First-principles data

Cr1 O3 Zn1 [R-3, #148] by r2SCAN+rVV10 => average volume per atom 10 Å³/atom
N2 Si1 Zn1 [R-3m, #166] by LDA => hole eff. mass (directional harmonic avg.) 0.671 mₑ, Hill shear modulus 145.2 GPa, Young's modulus E in the Hill approximation 368.3 GPa, c11 580.6 GPa, c12 133.7 GPa
Nb1 Sb1 Zr1 [I4/mmm, #139], +1% biaxial strain in the (100) plane by PBEsol => calculated VBM–CBM gap 0.0 eV
scheelite-type BiAsO4, -1% biaxial strain in the (110) plane by r2SCAN => calculated E_g^dir 3.653 eV
Ba2LuO3Cl [P4/nmm] by MACE-MPA-0 (machine-learned potential) => average volume per atom 21 Å³/atom
As1 Ca2 Cu2 N1 [P-6m2, #187] by PET-OMAD-S (machine-learned potential) => lowest ω_opt(Γ) (< 0 if imaginary) -165.1 1/cm
Ta2GaC MAX phase by HSE06 => near-Fermi-level density of states (DOS, window half-width ≈ 0.2 eV) 0.300 states/eV per atom
Ba2 H1 Sb1 [P4/nmm, #129] by PBEsol => hole eff. mass (directional harmonic avg.) 0.273 mₑ, Hill shear modulus 21.49 GPa, Young's modulus E in the Hill approximation 53.07 GPa, c11 63.07 GPa, c12 18.61 GPa
Co1 La3 Sn1 [Pm-3m, #221], +1.6% biaxial strain in the (111) plane, other dimensions held by r2SCAN (remark: without LO-TO splitting) => highest phonon wavenumber at q = 0 (without LO–TO splitting) 117 1/cm
B1 Ga2 In2 Sb5 [I-4m2, #119] by LAK => calculated VBM–CBM gap 0.0 eV
ordered Sc0.8Ga0.2N [Immm, #71] by PBEsol => transverse acoustic velocity v_T in polycrystalline form 5.418 km/s, Θ_D (elastic) 806.8 K
As2 B2 Ga1 N1 [P3m1, #156], at 6 GPa by HSE06 => calculated VBM–CBM gap 1.0 eV